DFT results

| Compound | Space group | Case | Theory | Remark | Result |
|---|---|---|---|---|---|
| AuAl | P213 | - | MS2 | - | electronic density of states near the Fermi level (within about 0.2 eV) 0.191 states/eV per atom |
| TaMo7 intermetallic | P4/mmm | under uniaxial strain of -2.4% in the [110] direction | TPSS | doubtful | electronic density of states near the Fermi level (within about 0.2 eV) 0.501 states/eV per atom |
| Zr2Pb intermetallic | I4/mcm | - | WC | - | electronic density of states near the Fermi level (within about 0.2 eV) 0.556 states/eV per atom |
| Nb6AlPb intermetallic | Pm-3 | - | SCAN | - | electronic density of states near the Fermi level (within about 0.2 eV) 1.290 states/eV per atom |
| Sc3BiO (scandium bismuth oxide) | Pm-3m | fixed Sc3InO cell | DFT-r2SCAN | - | electronic density of states near the Fermi level (within about 0.2 eV) 1.079 states/eV per atom; C11 104.0 GPa; C12 120.1 GPa; C44 19.21 GPa |
| Ag4Sn intermetallic | C2/m | biaxially strained by +2.4% in the (100) plane | DFT-PBEsol | - | electronic density of states near the Fermi level (within about 0.2 eV) 0.255 states/eV per atom; mean in-plane stress σ_∥ (positive = tensile) 1.818 GPa |
| CoIr2PdGe4 (cobalt iridium palladium germanide) | Pm | - | DFT-r2SCAN | - | electronic density of states near the Fermi level (within about 0.2 eV) 0.332 states/eV per atom |
| Au3CuIn2 | P3m1 | on the lattice of Au3AgIn2 | DFT-r2SCAN | - | electronic density of states near the Fermi level (within about 0.2 eV) 0.325 states/eV per atom |
| Mn5Co intermetallic | P-62m | - | DFT-PBEsol | - | electronic density of states near the Fermi level (within about 0.2 eV) 1.225 states/eV per atom; G_Hill 153.2 GPa; Young's modulus (Voigt–Reuss–Hill average) 395.0 GPa; C11 508.6 GPa; C12 245.8 GPa; C13 176.8 GPa |
| ordered Ge1.5Si0.5C | Cm | under 7.5 GPa | GFN1-xTB (tight binding) | - | electronic density of states near the Fermi level (within about 0.2 eV) 0.063 states/eV per atom |
| Zr3O (zirconium oxide) | P6322 | biaxially strained by -1% in the (0001) plane | DFT-PBEsol | - | electronic density of states near the Fermi level (within about 0.2 eV) 0.708 states/eV per atom; strain energy per atom 2.787 meV/atom; mean in-plane stress σ_∥ (positive = tensile) -2.567 GPa |
| BaRuGa6 intermetallic | P4/mmm | - | DFT-PBEsol | - | electronic density of states near the Fermi level (within about 0.2 eV) 0.434 states/eV per atom |
| Hf3FeIr2 intermetallic | P4/mmm | - | MS0 | - | electronic density of states near the Fermi level (within about 0.2 eV) 0.672 states/eV per atom; degree of spin polarisation around E_F 28.04 %; largest local magnetic moment (spin contribution) 1.242 μ_B |
| C15 V2Ta | - | - | DFT-HSE06 | - | electronic density of states near the Fermi level (within about 0.2 eV) 1.342 states/eV per atom |
| Fe3IrN (iron iridium nitride) | Pm-3m | - | DFT-HSE06 | - | electronic density of states near the Fermi level (within about 0.2 eV) 0.374 states/eV per atom; degree of spin polarisation around E_F -80.96 %; largest local magnetic moment (spin contribution) 3.014 μ_B |
| PdAu2Sn4 | R-3m | - | SCAN | - | electronic density of states near the Fermi level (within about 0.2 eV) 0.408 states/eV per atom |
| Au7Cu | I4/mmm | - | DFT (LDA) | doubtful | electronic density of states near the Fermi level (within about 0.2 eV) 0.266 states/eV per atom |
| CoNiIn2 intermetallic | P3m1 | fixed AgNiIn2 cell | DFT-PBEsol | - | electronic density of states near the Fermi level (within about 0.2 eV) 1.347 states/eV per atom; degree of spin polarisation around E_F -66.63 %; largest local magnetic moment (spin contribution) 1.632 μ_B |
| TaNi2B4 (tantalum nickel boride) | Immm | under 3 GPa | DFT-r2SCAN | - | electronic density of states near the Fermi level (within about 0.2 eV) 0.365 states/eV per atom |
| Sc3Au4 intermetallic | I4/mmm | fixed Sc3Cu4 cell | DFT-r2SCAN | - | electronic density of states near the Fermi level (within about 0.2 eV) 0.940 states/eV per atom; G_Hill 63.14 GPa; Young's modulus (Voigt–Reuss–Hill average) 168.0 GPa; C33 217.8 GPa; C44 101.3 GPa; VRH Poisson's ratio 0.331 |
| Cs2CuTe2 (cesium copper telluride) | C2/m | fixed Cs2PdTe2 cell | DFT-PBEsol | - | electronic density of states near the Fermi level (within about 0.2 eV) 0.417 states/eV per atom |
| In3Pd2RhY2La | Amm2 | - | DFT (LDA) | - | electronic density of states near the Fermi level (within about 0.2 eV) 0.695 states/eV per atom |
| YFeC2 (yttrium iron carbide) | Cc | - | DFT-PBEsol | - | electronic density of states near the Fermi level (within about 0.2 eV) 0.553 states/eV per atom |
| Ti4CoCu intermetallic | P4/mmm | +1% (110) biaxial strain, out-of-plane dimension fixed | DFT-PBEsol | - | electronic density of states near the Fermi level (within about 0.2 eV) 0.658 states/eV per atom; degree of spin polarisation around E_F -0.58 %; largest local magnetic moment (spin contribution) 0.386 μ_B; strain energy per atom 2.593 meV/atom; mean in-plane stress σ_∥ (positive = tensile) 3.061 GPa |